DFT results

According to r2SCAN+D3(BJ), a sheet of In2TeSe (space group P-3m1) (1 layer) (remark: doubtful) has an ionization potential of 5.61 eV. According to r2SCAN, the neutral point defect Ti_i in hexagonal Zr2Ti3Al (space group P-62c, no. 190) (calculated in a cell of 36 atoms) has a largest displacement magnitude among host-lattice atoms of 0.977 Å. At the r2SCAN+SOC level, Sc8As3PSb4 (space group I4/mmm) shows a density of electronic states g(E) within roughly 0.4 eV on either side of the Fermi level of 0.135 states/eV per atom and an alloy formation enthalpy from the P4/mmm parent compounds Sc2AsSb and Sc2PSb of -0.395 meV per atom. According to r2SCAN, CsCl-type PdAl has an incompressibility of 174 GPa. At the PET-OMat-S (machine-learned potential) level, the (10-10) surface of Ni3Cu5In4 (space group P-3m1) (7.4 Å film) shows an E_surf of 1.08 J/m^2. At the MACE-MPA-0 (machine-learned potential) level, monoclinic CsNaCuP (space group P21/m, no. 11) shows an E_form of -0.32 eV atom⁻¹. At the r2SCAN level, the point defect Ba_Y in tetragonal YC2 (space group I4/mmm, no. 139) (1 in every 8 substituted) shows a density of electronic states g(E) within roughly 0.4 eV on either side of the Fermi level of 0.254 states/eV per atom. At the r2SCAN+SOC level, the tetragonal CaMgLa2 (1 1 0) surface (space group P4mm, no. 99) (d_slab = 7.8 Å) (remark: doubtful) shows a density of electronic states g(E) within roughly 0.2 eV on either side of the Fermi level of 1.338 states/eV per atom. According to HSE06, the tetragonal RuRh4Al5 (1 0 1) surface (space group P4/mmm, no. 123) (d_slab = 8.7 Å) has a density of electronic states g(E) within roughly 0.2 eV on either side of the Fermi level of 0.267 states/eV per atom. At the r2SCAN level, the neutral point defect Va_Sc in cubic ScRhCoIn (space group F-43m, no. 216) (32 atoms per supercell, pure elements as reference) shows an energy of formation of 4.24 eV. According to HSE06, the rhombohedral Ta3TiC4 (11-20) surface (space group R-3m, no. 166) (d_slab = 7.8 Å) has a work function Φ of 3.92 eV. At the MS2 level, a sheet of TaSnSSe3 (remark: doubtful) shows a work function Φ of 5.26 eV.